Mn₂Cu₂GeSb in Pmm2 (ε_biax = +2% in the (100) plane, all other strains zero) was studied in DFT-PBEsol, where its calculated electronic band gap equals 0.00 eV.
Ga₂AlP₃ in P3m1 (-1.2% axial strain in the [11̄00] direction) was studied in DFT-PBE, where its strain energy per atom equals 1.208 meV/atom and its applied uniaxial stress (σ > 0 for tension) equals -1.515 GPa.